Simulation summary

According to r2SCAN+rVV10, a tetragonal RuO2 (110)/cubic Ca3SnO (110) junction (remark: this method failed a lab check: work of separation) has an interfacial work of separation of 2.55 J m⁻².
According to r2SCAN+rVV10, P21/c MoO2(100) on Pmmn CuTe(001), fit 2 has an interfacial work of separation of 0.475 J m⁻², a smallest cross-interface atomic separation of 2.95 Å and a V_CPD of -0.398 eV.
According to r2SCAN+rVV10, an orthorhombic MoGe2 (100)/cubic Cu (111) junction, fit 4 has an interfacial work of separation of 2.97 J m⁻², a smallest cross-interface atomic separation of 2.27 Å and a V_CPD of -0.0415 eV.
At the r2SCAN+rVV10 level, a tetragonal Bi2O2Te (103)/cubic AlSb (110) junction shows an interfacial work of separation of 1.03 J m⁻², a smallest cross-interface atomic separation of 1.75 Å and an interface dipole barrier of -0.479 eV.
According to r2SCAN+rVV10, a monoclinic Ni3Sn4 (001)/tetragonal CdZnTe2 (001) [zincblende (100)] junction (remark: this method failed a lab check: work of separation) has an interfacial work of separation of 0.824 J m⁻².
At the r2SCAN+rVV10 level, a cubic PbS (110)/rhombohedral LaAlO3 (11-20) junction shows an interfacial work of separation of 0.759 J m⁻², a smallest cross-interface atomic separation of 2.34 Å and an interface dipole barrier of -0.469 eV.
According to r2SCAN+rVV10, a hexagonal NiSb (10-10)/monoclinic Hf2Te (001) junction has an interfacial work of separation of 1.16 J m⁻², a smallest cross-interface atomic separation of 2.86 Å and a V_CPD of 1.24 eV.
At the r2SCAN+rVV10 level, a cubic Mg2GeO4 (111)/orthorhombic BiNbO4 (010) junction shows an interfacial work of separation of 2.07 J m⁻², a smallest cross-interface atomic separation of 1.91 Å and an interface dipole barrier of -0.882 eV.
According to r2SCAN+rVV10, R-3m LaCuO2(01-12) on P63/mmc YCuO2(11-22), fit 2 has an interfacial work of separation of 1.22 J m⁻², a smallest cross-interface atomic separation of 2.18 Å and an interface dipole barrier of -1.20 eV.
According to r2SCAN+rVV10, a hexagonal WSe2 (0001)/monoclinic AlWO4 (20-1) junction has an interfacial work of separation of 0.337 J m⁻², a smallest cross-interface atomic separation of 2.97 Å and an interface dipole barrier of -0.502 eV.
At the r2SCAN+rVV10 level, an orthorhombic FeAs2 (001)/orthorhombic LaYO3 (110) junction shows an interfacial work of separation of 1.54 J m⁻², a smallest cross-interface atomic separation of 1.84 Å and an interface dipole barrier of 2.76 eV.
According to r2SCAN+rVV10, a cubic Al (100)/tetragonal Nb3B2 (100) junction has an interfacial work of separation of 4.11 J m⁻², a smallest cross-interface atomic separation of 2.21 Å and a V_CPD of 0.904 eV.
According to r2SCAN+rVV10, an orthorhombic IrSi (010)/orthorhombic BaPdS2 (110) junction (remark: this method failed a lab check: work of separation) has an interfacial work of separation of 1.18 J m⁻².
At the r2SCAN+rVV10 level, P63/mmc Mg(10-11) on Cmcm ScGe2(001), fit 4 shows an interfacial work of separation of 1.64 J m⁻², a smallest cross-interface atomic separation of 2.49 Å and a V_CPD of -0.415 eV.
According to r2SCAN+rVV10, a cubic Cu3TaTe4 (100)/cubic BaSnO3 (110) junction, fit 3 has an interfacial work of separation of 0.663 J m⁻², a smallest cross-interface atomic separation of 1.89 Å and an interface dipole barrier of -0.0950 eV.
At the r2SCAN+rVV10 level, a cubic BaO (100)/orthorhombic AlInN2 (010) [wurtzite (10-10)] junction, fit 2 shows an interfacial work of separation of 1.08 J m⁻², a smallest cross-interface atomic separation of 2.17 Å and an interface dipole barrier of -2.51 eV.